Simulation summary

Crystal, Symmetry, Case, Method, Remark, Result
TaLiSeS, P63mc, -, r2SCAN shifted to the HSE06 gap, -, direct absorption at 589 nm 13 per μm
ZnIrLa4, F-43m, recoil-free γ-ray resonance absorption by iridium-193, r2SCAN meta-GGA, -, quadrupole splitting (Ir) 4.09 mm/s; field gradient Vzz (Ir) 26.5 ×10²¹ V/m²; field gradient's asymmetry (Ir) 0.00
"In0.4375Al0.5625P/In0.125Al0.875As, pseudomorphic on AlAs(001)", -, -, HSE06 + spin-orbit coupling, -, electron barrier from the first layer into the second 0.024 eV
RhMn3La2P4, P-4m2, -, r2SCAN + spin-orbit coupling, -, "orbital moments (spins along c, Rh) 0.002 μB"
Sn4Pt4Sr3, I-43m, -, r2SCAN meta-GGA, -, field gradient Vzz (Pt) -7.12 ×10²¹ V/m²; field gradient's asymmetry (Pt) 0.00
SrAs2O6, P-31m, Mo-for-As substitution, r2SCAN with HSE06 band edges, -, transition level above valence band (0/-1) 4.79 eV; transition level below conduction band (0/-1) 0.81 eV
Rh2O3(II)-type Al2O3, -, "Mn-for-Al substitution, at the chemical potential limit most favorable to the defect", r2SCAN with HSE06 band edges, further charges may be stable, formation energy with Fermi level in mid gap 0.83 eV
Be2GeSiAs4, I-4, Fe on Ge's site, HSE06 hybrid DFT, -, transition level above valence band (-1/-2) 1.05 eV; transition level below conduction band (-1/-2) 0.21 eV
pyrochlore Ru2Cd2O7, -, -, r2SCAN + spin-orbit coupling, -, "orbital moments (spins along c, Ru) -0.008 μB; orbital moments (spins along [110], Ru) -0.007 μB"
BaGeO3, P212121, native Ge interstitial, r2SCAN with HSE06 band edges, -, zero phonon line (hole capture at charge -2) 3.78 eV; relaxation energy (hole capture at charge -2) 1.26 eV; emission peak if radiative (hole capture at charge -2) 2.52 eV; emission width at 300 K (hole capture at charge -2) 0.66 eV
P42/nmc Nb4O5(201) on P63/mmc WSe2(0001), -, -, r2SCAN+rVV10, -, interface dipole -0.26 eV
GaZnAgS3, Cm, -, r2SCAN meta-GGA, -, "rms displacement at 298 K (Ag, a) 0.147 Å; rms displacement at 298 K (Ag, b) 0.180 Å; rms displacement at 298 K (Ag, c) 0.139 Å; rms displacement at 298 K (Zn, a) 0.119 Å; rms displacement at 298 K (Zn, b) 0.112 Å; rms displacement at 298 K (Zn, c) 0.117 Å"
AlMn2MgGe2, P4mm, -, r2SCAN + spin-orbit coupling, -, magnetic anisotropy constant 0.30 MJ/m³
Al3Ir2Ba, Cmcm, -, r2SCAN meta-GGA, -, quadrupole coupling size (Ir) 637 MHz; highest NQR line (Ir) 319 MHz
TaZnO3F, P-1, "missing O atom, atomic position 2i: 0.24, 0.31, 0.5", r2SCAN with HSE06 band edges, further charges may be stable, unpaired electrons (charge -2) 2
half-Heusler BiRhTi, -, -, HSE06 + spin-orbit coupling, -, undoped Seebeck coefficient with scattering by density of states (600 K) 886 μV/K; undoped Seebeck coefficient with scattering by density of states (900 K) 606 μV/K
PtNa2Se2, Cmc21, "missing Se atom, 4a site at (0, 0.05, 0.26)", HSE06 hybrid DFT, -, transition level above valence band (+1/0) 0.36 eV; transition level below conduction band (+1/0) 1.47 eV; transition level above valence band (0/-1) 1.70 eV; transition level below conduction band (0/-1) 0.13 eV; transition level above valence band (-1/-2) 1.70 eV; transition level below conduction band (-1/-2) 0.13 eV
Mg6Pd5Au, Cmmm, 197Au Mössbauer spectrum, r2SCAN meta-GGA, -, quadrupole splitting (Au) 0.10 mm/s
Ir2RhCo2, Cmmm, recoil-free γ-ray resonance absorption by iridium-193, r2SCAN meta-GGA, -, quadrupole splitting (Ir) -1.14 mm/s; field gradient Vzz (Ir) -6.87 ×10²¹ V/m²; field gradient's asymmetry (Ir) 0.69
MnN, P-1, -, r2SCAN + spin-orbit coupling, -, magnetic anisotropy constant 0.49 MJ/m³; magnetic anisotropy energy 0.070 meV per magnetic atom
Bi3Ni, Pnma, -, r2SCAN+rVV10, -, elastic constant (C11) 58.5 GPa; elastic constant (C13) 28.7 GPa
U2CeLi3Se6, C2/m, -, r2SCAN meta-GGA, -, mean Bader basin volume (Li) 4.2 Å³; mean Bader basin volume (Ce) 21.2 Å³; mean Bader basin volume (U) 22.2 Å³; mean Bader basin volume (Se) 36.7 Å³
Pu2MnK3S6, C2/m, -, HSE06 hybrid DFT, -, computed band gap 1.0 eV
La8Au2Zn, C2/m, -, r2SCAN meta-GGA, -, field gradient Vzz (Au) 20.9 ×10²¹ V/m²; field gradient's asymmetry (Au) 0.41; quadrupole coupling size (Au) 277 MHz; highest NQR line (Au) 142 MHz